LAK run on Mg3AlSc2Cd2 (space group Immm) finished: density of states within about 0.4 eV of the Fermi level = 0.424 states/eV per atom
HISS run on Cu4RhTi (space group F-43m), Hf_Ti, 1 out of 4 finished: density of states within about 0.4 eV of the Fermi level = 0.491 states/eV per atom
PBEsol run on In3Rh2Ti3 (space group P-62m), neutral V_In, 24-atom host supercell finished: density of states within about 0.4 eV of the Fermi level = 0.787 states/eV per atom
EV93 run on PuH3 (space group P-3m1), Y_Pu, 1 out of 12 finished: density of states within about 0.4 eV of the Fermi level = 0.685 states/eV per atom, spin polarisation near the Fermi level = 9.76 %, net spin moment of the cell = 5.057 μB, largest spin moment on one atom = 4.885 μB
SOGGA11 run on USbBi (space group P4/nmm) finished: density of states within about 0.4 eV of the Fermi level = 2.199 states/eV per atom, largest spin moment on one atom = 1.946 μB
HSE06 run on Sc4CaSe5 (space group C2/m), Hf_Sc (site 1 of 2), 1 out of 12 finished: density of states within about 0.4 eV of the Fermi level = 0.327 states/eV per atom
PBEsol run on AuCu3-type Al3Pu, neutral V_Al, 32-atom host supercell (remark: not the ground state) finished: density of states within about 0.4 eV of the Fermi level = 1.636 states/eV per atom, spin polarisation near the Fermi level = 67.86 %, net spin moment of the cell = 43.83 μB, largest spin moment on one atom = 4.825 μB
PBEsol run on A15 AuTa3, vanadium-for-gold substitution, doped with 6.25% vanadium finished: density of states within about 0.4 eV of the Fermi level = 1.033 states/eV per atom
WC run on Pd3Cu3Ag4 (space group Cmmm) finished: density of states within about 0.4 eV of the Fermi level = 0.330 states/eV per atom
r²SCAN+rVV10 run on AlMo2Ti3 (space group P4/mmm), neutral N_i, 24-atom host supercell finished: density of states within about 0.4 eV of the Fermi level = 0.858 states/eV per atom
PBEsol run on Zn3Zr3N (space group Fd-3m), P_N, 1 out of 4 (remark: doubtful: the average over energy may be far from the value at the Fermi level itself, and can even change the other way) finished: density of states within about 0.4 eV of the Fermi level = 0.632 states/eV per atom
OFR2 run on CrFrN2 (space group Fd-3m), neutral V_Cr, 32-atom host supercell finished: density of states within about 0.4 eV of the Fermi level = 0.199 states/eV per atom
SG4 run on SnGaAg14 (space group Amm2), neutral V_Ag (site 5 of 7), 32-atom host supercell finished: density of states within about 0.4 eV of the Fermi level = 0.306 states/eV per atom
r2SCAN run on BiPd4La2Sb3 (space group P-4m2), neutral Sb_i, 30-atom host supercell finished: density of states within about 0.4 eV of the Fermi level = 0.414 states/eV per atom
HSE06 run on Sn2Pt4LaCa (space group P-6m2), neutral V_La, 32-atom host supercell finished: density of states within about 0.4 eV of the Fermi level = 0.374 states/eV per atom
PBEsol run on Al2CuNi3Ti2 (space group P3m1), Pd_Ni (next to 3 Al, 1 Cu, 3 Ni and 4 Ti), 1 out of 12 finished: density of states within about 0.4 eV of the Fermi level = 0.606 states/eV per atom